Relaxed structures from a DFT study of Bi on As's site at the As core of the 30° Shockley partial in GaAs (F-43m)

They can include metastable forms and reference structures, such as a clean host or a free molecule. Learned potentials proposed many of the starting structures, and made any amorphous part.

The host after the guest has left (288 As and 288 Ga atoms), relaxed in r2SCAN:
576
Lattice="21.4436 -19.6645 0.9696 20.3312 19.6645 -0.8532 0 0 16.0337" pbc="T T T"
As 12.495 9.404 -0.364
Ga 28.73 10.25 -0.288
As 17.192 6.129 -0.189
As 24.153 6.128 -0.154
Ga 19.51 6.939 -0.155
Ga 26.459 6.948 -0.205
As 19.489 9.395 -0.167
As 26.432 9.401 -0.211
Ga 14.827 10.211 -0.236
Ga 21.805 10.211 -0.161
As 14.853 12.673 -0.206
Ga 24.127 13.491 -0.155
Ga 24.217 3.675 -0.099
As 21.813 12.668 -0.125
Ga 17.183 13.483 -0.133
As 24.168 15.946 -0.081
Ga 15.126 0.402 0.03
Ga 22.035 0.4 0.046
As 17.246 15.94 -0.042
Ga 19.574 16.773 -0.015
As 12.852 -0.433 0.1
Ga 26.861 -2.859 0.237
Ga 12.954 -2.887 0.254
Ga 10.715 -6.191 0.447
As 10.69 -3.761 0.443
As 31.643 -3.587 0.395
Ga 31.625 -6.071 0.494
As 8.397 -6.979 0.592
Ga 6.145 -2.871 0.713
Ga 33.998 -2.811 0.863
As 6.271 -0.412 0.856
Ga 3.993 0.416 0.947
As 41.187 -0.428 1.128
Ga 38.909 0.413 1.183
As 4.241 2.87 1.203
As 34.164 -0.369 1.292
Ga 6.618 3.64 1.274
As 6.652 6.116 1.368
Ga 34.49 3.748 1.517
Ga 8.993 6.921 1.545
As 34.53 6.189 1.553
Ga 11.329 10.25 1.614
As 9.437 -0.569 1.694
As 11.416 2.796 1.684
As 32.191 2.995 1.681
As 13.685 6.124 1.716
Ga 29.909 7.011 1.674
As 29.89 9.451 1.694
Ga 13.725 3.661 1.791
As 27.622 6.143 1.791
Ga 16.01 6.94 1.8
As 16 9.4 1.781
As 22.962 9.394 1.84
Ga 18.324 10.211 1.834
Ga 25.272 10.213 1.802
As 25.269 12.664 1.834
As 18.428 2.856 1.904
As 25.381 2.859 1.911
Ga 20.738 3.669 1.916
Ga 27.679 3.685 1.852
As 20.677 6.124 1.858
Ga 22.989 6.94 1.85
As 18.343 12.67 1.872
Ga 20.664 13.489 1.889
Ga 23.044 16.782 1.949
As 30.045 -0.408 1.954
Ga 18.554 0.404 2.049
Ga 25.519 0.405 2.011
As 20.722 15.947 1.976
As 16.256 -0.413 2.077
As 23.219 -0.419 2.052
Ga 11.609 0.352 2.071
As 18.725 -16.789 2.217
Ga 21.039 -15.958 2.183
As 21.044 -3.685 2.192
Ga 16.388 -2.865 2.203
Ga 23.356 -2.872 2.193
As 21.11 -13.503 2.26
Ga 16.501 -12.667 2.32
Ga 23.431 -12.684 2.271
As 16.505 -10.217 2.344
As 23.455 -10.227 2.295
Ga 18.815 -9.405 2.297
Ga 25.781 -9.416 2.337
As 18.791 -6.952 2.278
As 25.772 -6.958 2.308
Ga 14.147 -6.137 2.34
Ga 21.103 -6.139 2.26
As 14.094 -3.687 2.28
As 28.054 -3.68 2.284
Ga 30.374 -2.822 2.321
Ga 28.097 -6.137 2.378
Ga 9.531 -2.853 2.444
Ga 32.169 0.655 2.384
As 30.452 -10.263 2.478
Ga 11.87 -9.403 2.456
As 11.845 -6.956 2.468
As 32.793 -6.936 2.534
Ga 7.241 -6.175 2.617
As 7.259 -3.74 2.68
Ga 35.133 -6.153 2.757
As 35.189 -3.694 2.848
Ga 37.544 -2.895 2.941
Ga 7.58 0.381 2.897
As 2.862 -0.417 2.958
Ga 0.57 0.418 3.033
As 37.781 -0.441 3.168
Ga 35.5 0.362 3.265
As 7.793 2.829 3.3
As 35.618 2.85 3.469
Ga 10.165 3.599 3.606
As 10.164 6.083 3.587
Ga 33.374 7.018 3.566
As 12.496 9.408 3.646
Ga 31.086 3.856 3.693
As 31.05 6.272 3.683
Ga 12.491 6.931 3.694
Ga 28.736 10.244 3.721
As 14.922 2.851 3.836
As 28.843 2.866 3.843
As 17.187 6.125 3.821
Ga 26.463 6.957 3.801
As 19.489 9.394 3.841
As 26.432 9.409 3.797
Ga 14.826 10.219 3.773
Ga 21.805 10.212 3.848
As 14.849 12.683 3.805
As 21.911 2.854 3.931
Ga 17.241 3.668 3.887
Ga 24.215 3.672 3.908
As 24.157 6.128 3.853
Ga 19.506 6.937 3.854
As 21.818 12.669 3.884
Ga 17.181 13.488 3.879
Ga 24.133 13.493 3.856
As 24.18 15.95 3.934
Ga 22.041 0.4 4.039
Ga 28.917 0.383 3.978
As 17.243 15.946 3.977
Ga 19.575 16.776 3.994
As 12.758 -0.428 4.129
As 19.739 -0.415 4.058
As 26.633 -0.421 4.054
Ga 15.056 0.401 4.064
As 22.194 -16.785 4.175
Ga 17.578 -15.965 4.237
Ga 24.531 -15.962 4.182
As 17.559 -3.683 4.211
As 24.536 -3.692 4.218
Ga 19.864 -2.868 4.18
As 17.645 -13.507 4.306
As 24.595 -13.504 4.271
Ga 19.956 -12.686 4.271
Ga 26.934 -12.7 4.33
As 19.973 -10.229 4.296
Ga 22.289 -9.413 4.294
As 22.273 -6.958 4.271
As 15.314 -6.948 4.337
Ga 17.621 -6.135 4.277
Ga 24.593 -6.147 4.296
Ga 12.919 -2.872 4.283
Ga 26.853 -2.867 4.253
As 13.036 -10.205 4.441
As 26.958 -10.232 4.351
Ga 15.343 -9.396 4.352
As 29.301 -6.937 4.407
As 31.659 -3.586 4.4
Ga 29.291 -9.414 4.458
Ga 10.677 -6.113 4.482
Ga 31.63 -6.071 4.5
As 10.623 -3.66 4.487
As 8.389 -6.977 4.606
Ga 6.166 -2.888 4.724
Ga 34.036 -2.849 4.857
As 6.353 -0.429 4.869
Ga 32.249 0.652 4.867
Ga 4.064 0.418 4.962
As 41.177 -0.423 5.137
Ga 38.882 0.412 5.213
As 4.248 2.877 5.213
As 34.368 -0.436 5.288
Ga 6.604 3.684 5.281
As 6.648 6.145 5.378
Ga 34.51 3.754 5.483
As 34.537 6.193 5.539
As 32.226 2.977 5.642
Ga 8.993 6.928 5.559
Ga 11.329 10.252 5.624
As 11.384 2.794 5.684
As 13.677 6.114 5.728
Ga 29.905 7.018 5.714
As 29.889 9.455 5.717
Ga 13.707 3.647 5.803
Ga 27.672 3.689 5.829
As 27.618 6.146 5.799
Ga 16.003 6.933 5.809
As 15.997 9.395 5.787
As 22.962 9.394 5.849
Ga 18.322 10.206 5.842
Ga 25.272 10.213 5.814
As 18.427 2.854 5.912
As 25.376 2.858 5.917
Ga 20.739 3.667 5.925
As 20.677 6.123 5.865
Ga 22.99 6.939 5.856
As 18.345 12.665 5.878
As 25.27 12.665 5.85
Ga 20.665 13.487 5.896
As 30.24 -0.352 5.95
Ga 18.562 0.402 6.044
Ga 25.485 0.403 6.041
As 20.726 15.945 5.981
Ga 23.047 16.782 5.959
As 16.262 -0.417 6.072
As 23.197 -0.423 6.062
Ga 11.529 0.353 6.116
As 18.723 -16.789 6.227
Ga 21.042 -15.961 6.19
As 21.041 -3.688 6.194
Ga 16.385 -2.868 6.206
Ga 23.352 -2.875 6.199
As 21.111 -13.504 6.267
Ga 16.507 -12.664 6.319
Ga 23.435 -12.685 6.276
As 16.507 -10.216 6.342
As 23.458 -10.226 6.301
Ga 18.816 -9.405 6.301
Ga 25.786 -9.413 6.344
As 18.791 -6.953 6.279
As 25.781 -6.951 6.314
Ga 14.148 -6.139 6.347
Ga 21.102 -6.141 6.265
As 14.089 -3.691 6.286
As 28.077 -3.66 6.288
Ga 30.402 -2.786 6.32
Ga 28.109 -6.124 6.384
As 30.453 -10.258 6.49
Ga 11.869 -9.402 6.456
As 11.843 -6.956 6.462
As 32.791 -6.935 6.545
Ga 7.243 -6.172 6.636
Ga 9.536 -2.852 6.575
As 7.258 -3.734 6.713
Ga 35.13 -6.152 6.775
As 35.176 -3.691 6.881
Ga 7.481 0.403 6.922
Ga 37.525 -2.881 6.955
As 2.882 -0.416 6.952
Ga 0.594 0.418 7.02
As 37.702 -0.419 7.204
As 9.63 -0.551 7.285
Ga 35.406 0.445 7.341
As 7.752 2.846 7.301
As 35.599 2.903 7.484
Ga 10.136 3.58 7.611
As 10.156 6.071 7.6
Ga 33.377 6.983 7.562
Ga 31.085 3.73 7.679
As 31.07 6.181 7.679
Ga 12.483 6.922 7.704
As 12.493 9.401 7.655
Ga 28.727 10.245 7.733
As 14.925 2.835 7.843
As 28.812 2.885 7.841
As 17.186 6.123 7.829
Ga 26.458 6.946 7.811
As 19.486 9.393 7.85
As 26.429 9.398 7.808
Ga 14.824 10.208 7.781
As 14.853 12.672 7.81
Ga 28.997 0.44 7.914
As 21.915 2.852 7.939
Ga 17.239 3.666 7.895
Ga 24.218 3.673 7.916
As 24.152 6.127 7.862
Ga 19.505 6.936 7.862
Ga 21.803 10.21 7.857
As 21.812 12.667 7.894
Ga 17.182 13.482 7.882
Ga 24.126 13.492 7.868
As 26.697 -0.41 8.031
Ga 22.039 0.398 8.049
As 17.247 15.94 7.971
As 24.167 15.948 7.951
Ga 19.575 16.773 7.995
As 12.831 -0.436 8.148
As 19.746 -0.42 8.057
Ga 15.117 0.384 8.086
As 22.196 -16.784 8.183
Ga 17.579 -15.958 8.247
Ga 24.529 -15.961 8.192
As 17.567 -3.691 8.209
As 24.543 -3.686 8.222
Ga 19.869 -2.872 8.184
As 17.642 -13.501 8.313
As 24.594 -13.502 8.279
Ga 19.955 -12.683 8.277
Ga 26.929 -12.691 8.343
As 19.973 -10.226 8.302
Ga 22.291 -9.411 8.301
As 15.321 -6.966 8.335
As 22.275 -6.955 8.277
Ga 17.625 -6.143 8.281
Ga 24.597 -6.144 8.302
Ga 12.943 -2.882 8.308
Ga 26.862 -2.86 8.252
As 13.039 -10.24 8.429
As 26.955 -10.227 8.363
Ga 15.344 -9.414 8.355
As 29.297 -6.935 8.418
As 31.644 -3.586 8.412
Ga 29.289 -9.411 8.468
Ga 10.711 -6.196 8.517
Ga 31.625 -6.069 8.511
As 10.677 -3.771 8.533
As 8.393 -6.985 8.62
Ga 6.147 -2.877 8.747
Ga 33.999 -2.809 8.878
As 6.264 -0.412 8.902
Ga 3.994 0.422 9.005
As 41.198 -0.426 9.118
Ga 38.917 0.414 9.184
As 4.228 2.879 9.232
As 34.165 -0.368 9.305
Ga 6.587 3.685 9.295
As 6.641 6.145 9.392
Ga 34.49 3.748 9.526
As 34.528 6.189 9.557
Ga 8.987 6.925 9.567
Ga 11.328 10.251 9.631
As 11.373 2.763 9.694
As 32.19 2.994 9.695
As 13.671 6.099 9.735
Ga 29.908 6.998 9.69
As 29.893 9.434 9.709
Ga 13.707 3.626 9.808
As 27.62 6.135 9.807
Ga 15.999 6.925 9.817
As 15.992 9.389 9.798
Ga 25.268 10.203 9.821
As 18.435 2.854 9.916
As 25.38 2.856 9.926
Ga 20.743 3.669 9.93
Ga 27.678 3.68 9.868
As 20.678 6.123 9.873
Ga 22.989 6.936 9.866
As 22.958 9.389 9.857
Ga 18.317 10.204 9.851
As 18.335 12.664 9.889
As 25.261 12.652 9.858
Ga 20.655 13.484 9.906
As 30.043 -0.408 9.971
Ga 25.519 0.402 10.025
As 20.704 15.942 9.992
Ga 23.02 16.779 9.971
As 16.331 -0.428 10.074
As 23.219 -0.421 10.061
Ga 18.607 0.403 10.053
As 18.727 -16.788 10.231
Ga 21.041 -15.957 10.196
As 21.045 -3.687 10.201
Ga 16.416 -2.88 10.214
Ga 23.357 -2.874 10.205
Ga 11.612 0.332 10.162
As 21.109 -13.502 10.274
Ga 16.501 -12.67 10.332
Ga 23.432 -12.684 10.283
As 23.454 -10.226 10.31
Ga 18.815 -9.407 10.309
As 18.793 -6.954 10.288
As 25.771 -6.958 10.326
Ga 21.104 -6.141 10.273
As 14.13 -3.72 10.286
As 28.053 -3.679 10.3
Ga 30.373 -2.822 10.338
As 16.505 -10.221 10.352
Ga 25.78 -9.417 10.356
Ga 14.17 -6.168 10.352
Ga 28.096 -6.137 10.396
Ga 32.169 0.655 10.4
As 30.451 -10.26 10.499
Ga 11.89 -9.471 10.457
As 11.889 -7.046 10.464
As 32.792 -6.935 10.551
Ga 7.234 -6.199 10.644
Ga 9.55 -3.023 10.602
As 7.234 -3.762 10.723
Ga 35.133 -6.153 10.772
As 35.188 -3.694 10.863
Ga 37.542 -2.893 10.953
As 2.807 -0.419 10.976
Ga 0.531 0.421 11.042
Ga 7.343 0.406 10.967
As 9.525 -0.633 11.226
As 37.784 -0.439 11.173
Ga 35.502 0.366 11.276
As 7.757 2.834 11.308
As 35.615 2.854 11.484
Ga 10.154 3.576 11.627
As 10.155 6.066 11.607
Ga 33.382 6.993 11.583
Ga 31.085 3.85 11.71
As 31.051 6.264 11.7
Ga 12.485 6.921 11.709
As 12.491 9.4 11.661
Ga 28.733 10.216 11.738
As 14.942 2.84 11.847
As 17.191 6.125 11.836
Ga 26.46 6.945 11.818
As 26.428 9.393 11.814
Ga 14.822 10.213 11.789
As 14.844 12.679 11.821
As 21.914 2.851 11.947
As 28.841 2.862 11.861
Ga 17.253 3.671 11.899
Ga 24.215 3.669 11.925
As 24.155 6.123 11.869
Ga 19.508 6.936 11.87
As 19.486 9.392 11.857
Ga 21.802 10.207 11.865
As 21.807 12.662 11.901
Ga 17.175 13.484 11.895
Ga 24.119 13.482 11.875
Ga 28.915 0.381 11.996
As 17.232 15.943 11.993
As 24.148 15.935 11.952
Ga 19.56 16.775 12.01
As 12.948 -0.464 12.108
As 19.763 -0.418 12.076
As 26.629 -0.421 12.073
Ga 15.195 0.396 12.062
Ga 22.057 0.399 12.057
As 22.181 -16.783 12.196
Ga 24.515 -15.954 12.206
As 17.58 -3.692 12.226
As 24.533 -3.691 12.235
Ga 19.879 -2.87 12.196
Ga 17.576 -15.963 12.251
As 17.641 -13.505 12.322
As 24.587 -13.497 12.291
Ga 19.953 -12.684 12.286
As 19.969 -10.227 12.313
Ga 22.287 -9.413 12.311
As 22.27 -6.957 12.289
Ga 17.634 -6.143 12.295
Ga 24.59 -6.147 12.314
Ga 12.986 -2.92 12.297
Ga 26.851 -2.867 12.27
Ga 26.926 -12.697 12.361
As 26.954 -10.23 12.375
Ga 15.35 -9.413 12.369
As 15.331 -6.967 12.354
As 29.299 -6.936 12.426
As 31.658 -3.585 12.417
As 13.048 -10.239 12.457
Ga 29.289 -9.412 12.478
Ga 10.738 -6.307 12.491
Ga 31.629 -6.07 12.517
As 10.755 -3.902 12.495
As 8.397 -7.012 12.621
Ga 6.118 -2.888 12.749
Ga 34.037 -2.848 12.873
As 6.162 -0.424 12.927
Ga 32.251 0.65 12.884
Ga 3.921 0.435 13.007
As 41.153 -0.423 13.153
Ga 38.863 0.413 13.23
As 4.225 2.881 13.239
As 34.373 -0.434 13.303
Ga 6.601 3.659 13.314
As 6.644 6.126 13.405
Ga 34.509 3.753 13.506
As 34.536 6.191 13.568
Ga 8.989 6.918 13.578
Ga 11.327 10.248 13.639
As 11.426 2.791 13.698
As 32.226 2.975 13.661
As 13.686 6.121 13.739
Ga 29.904 7.007 13.732
As 29.893 9.441 13.736
As 9.576 -0.636 13.799
Ga 13.738 3.66 13.812
Ga 27.67 3.685 13.848
As 27.616 6.14 13.817
Ga 16.011 6.938 13.824
As 15.998 9.397 13.803
Ga 25.272 10.208 13.829
As 18.437 2.856 13.927
As 25.374 2.856 13.936
Ga 20.745 3.67 13.941
As 20.68 6.124 13.882
Ga 22.991 6.938 13.873
As 22.962 9.392 13.865
Ga 18.322 10.206 13.859
As 18.338 12.663 13.895
As 25.269 12.659 13.861
Ga 20.657 13.483 13.914
As 30.24 -0.352 13.968
As 20.706 15.939 13.998
Ga 23.02 16.775 13.975
As 16.321 -0.422 14.096
As 23.195 -0.423 14.089
Ga 11.774 0.367 14.068
Ga 18.603 0.405 14.07
Ga 25.483 0.401 14.063
As 18.713 -16.788 14.245
Ga 21.031 -15.957 14.209
As 21.042 -3.687 14.218
Ga 16.42 -2.875 14.225
Ga 23.352 -2.874 14.22
As 21.105 -13.501 14.286
Ga 16.506 -12.666 14.341
Ga 23.428 -12.681 14.296
As 23.455 -10.223 14.32
Ga 18.815 -9.405 14.322
As 18.791 -6.954 14.305
As 25.779 -6.95 14.334
Ga 21.102 -6.141 14.287
As 14.135 -3.716 14.305
As 28.076 -3.66 14.306
Ga 30.401 -2.786 14.337
As 16.506 -10.218 14.368
Ga 25.783 -9.412 14.366
Ga 14.169 -6.164 14.365
Ga 28.107 -6.123 14.402
Ga 9.582 -3.017 14.446
As 30.45 -10.266 14.506
Ga 11.89 -9.464 14.486
As 11.887 -7.038 14.495
As 32.789 -6.937 14.562
Ga 7.243 -6.183 14.641
As 7.257 -3.743 14.707
Ga 35.127 -6.153 14.792
As 35.173 -3.692 14.898
Ga 7.505 0.359 14.881
Ga 37.522 -2.881 14.975
As 2.8 -0.425 14.988
Ga 0.534 0.423 15.053
As 37.7 -0.42 15.228
As 7.812 2.799 15.309
Ga 35.405 0.443 15.363
As 35.597 2.901 15.507
Ga 10.188 3.574 15.639
As 10.166 6.065 15.611
Ga 33.378 6.984 15.598
Ga 31.085 3.731 15.699
As 31.07 6.182 15.701
Ga 12.491 6.927 15.717
Ga 28.998 0.44 15.932
As 14.937 2.852 15.858
As 28.813 2.886 15.86
Ga 17.25 3.673 15.909
As 21.914 2.854 15.959
As 19.74 -0.417 16.1
As 26.697 -0.409 16.051
As 22.184 -16.782 16.202
Ga 24.519 -15.954 16.215
As 17.568 -3.687 16.245
As 24.542 -3.685 16.243
Ga 19.869 -2.87 16.211
Ga 17.576 -15.958 16.268
As 17.64 -13.501 16.335
As 24.589 -13.498 16.299
Ga 19.953 -12.683 16.299
As 19.972 -10.226 16.324
Ga 22.289 -9.41 16.321
As 22.274 -6.954 16.298
Ga 17.624 -6.14 16.308
Ga 24.595 -6.142 16.321
Ga 26.929 -12.701 16.367
As 26.955 -10.233 16.381
Ga 15.343 -9.411 16.383
As 15.32 -6.961 16.372
As 29.296 -6.937 16.434
As 13.04 -10.238 16.483
Ga 29.288 -9.413 16.483
